- Hg₃MgSeSTe₂ [Pm, no. 6]: r²SCAN mass density 6.681 g/cm^3, average nearest-neighbor distance 2.637 Å, a-axis lattice constant 7.621 Å, cell length b 4.465 Å, c lattice constant 7.647 Å, angle β between the conventional lattice vectors a and c 108.6 deg
- Mo2IrNi [Pmm2]: PET-OMat-S (machine-learned potential) bulk modulus K 256 GPa
- Zn₄Hg₂S₅Se [R3m, no. 160], (0001)-plane biaxial strain: +2%, cell clamped out of plane: DFT-LDA energy difference ΔE with respect to the unstrained lattice 8.315 meV/atom, average in-plane stress (tensile positive) 3.014 GPa
- Al₄PAsSb₂ [R3m, no. 160]: PET-MAD-S 1.6 (machine-learned potential) volume 25.5 Å3/atom
- PtLa₂ [I4/mcm, no. 140]: GGA-PBEsol lowest optical-branch frequency at the BZ center (negative for an imaginary mode) 21.58 cm^-1, ab-plane electron-phonon resistivity at 300 K 120.7 μΩ-cm, phonon-limited resistivity along the c axis at 300 K 61.57 μΩ-cm, EPC constant λ 1.021, electron MFP at 300 K 2.121 nm
- RbRhSe2 [R-3m]: r2SCAN-L average electron effective mass 0.34 m0
- TiNb2Al2 [P4/mbm], on the lattice of TiMo2Al2: HSEsol+SOC theoretical bandgap 0.00 eV
- La4Ge2Br3Cl [Cm]: r2SCAN+D3(BJ) m_h* (harmonic average over directions) 0.956 m0
- BiKSTe [R3m, no. 160]: PET-OMat-S+D3(BJ) (machine-learned potential) C44 23.00 GPa, Poisson's ratio (Hill) 0.265, aggregate compressional wave velocity V_P 3.309 km/s, polycrystalline transverse sound velocity 1.872 km/s, Debye temperature (elastic) 197.1 K
- KRb3Tl2I6 [C2]: PET-MAD-S 1.6 (machine-learned potential) bulk modulus K 12 GPa
- SnSrK₂Te₄ [I-42m, no. 121]: DFT-LDA volume 33.2 Å3/atom
- CoLi₂Sr₂O₂S₂ [I4/mmm, no. 139]: MACE-MPA-0 (machine-learned potential) (remark: doubtful: it relaxed to a cell whose proportions differ from the given one's by over 8%) Voigt–Reuss–Hill shear modulus 43.58 GPa, Young's modulus (Voigt–Reuss–Hill average) 108.0 GPa, C11 138.4 GPa, C12 49.29 GPa, C13 37.16 GPa, C33 104.0 GPa
- Sn₂Si₃Ge₃ [Pm, no. 6]: r²SCAN heat of formation 0.09 eV per atom
- ZnAg₂ [I4/mmm, no. 139]: optB88-vdW density of electronic states g(E) within roughly 0.2 eV on either side of the Fermi level 0.285 states/eV per atom, mean Fermi speed 11.56 10⁵ m/s
- SnPb3F4Br4 [Cm], -1.6% uniaxial strain along [010]: GW (G0W0@r2SCAN) theoretical bandgap 3.73 eV
- BiCaBaAsO₆ [R3, no. 146], in the unit cell of BaCaBiSbO₆: r²SCAN (remark: without LO-TO splitting) maximum zone-center phonon frequency (no LO-TO splitting) 622 cm^-1